Calculated properties

* amorphous InGaZnO4 of low density (5.53 g/cm³), O atom (bonded to 1 Ga and 2 Zn; 3.32 Å from the defect) at an O vacancy holding one H (charge -1; as H on metal; the missing O was bonded to 1 Ga and 2 Zn; nearest metals Ga at 1.8 Å, Zn at 2.1 Å, Zn at 2.6 Å, In at 2.9 Å and Ga at 3.1 Å): LAK on r2SCAN geometries (remark: such values missed their lab check; a learned potential made the glass; the structure isn't a minimum in HSE06; it may ionize in a larger cell; metals trap two of the electrons, and in HSE06 such forms are almost never as stable as charge +1; includes a lasting rearrangement of the glass; the sign means little, as η is near 1) quadrupole coupling C_Q of ¹⁷O -4.38 MHz